Within ωB97X-D3(BJ), gaseous PtHMe(cod)⁻ (doublet, anion of: (1,5-cyclooctadiene)hydrido(methyl)platinum) (remark: the ion is at best metastable) is found to have a Hirshfeld charge on Pt of 0.23 e, a net Hirshfeld charge on the single-atom hydrogen ligand of the central platinum of -0.16 e, a total Hirshfeld charge of the methyl group of -0.36 e, a Hirshfeld fragment charge, 1,5-cyclooctadiene of -0.72 e, a Pt Hirshfeld spin population of 0.31 and a net Hirshfeld spin population at the lone H ligand of the central Pt of 0.03.
gaseous PtCpMe3 (name: (cyclopentadienyl)trimethylplatinum) was studied in ωB97X-D3(BJ), where its Hirshfeld charge on Pt equals 0.49 e, its Hirshfeld charge on the Cp ligand equals -0.10 e and its q<sub>Hirshfeld</sub> per Me ligand equals -0.13 e.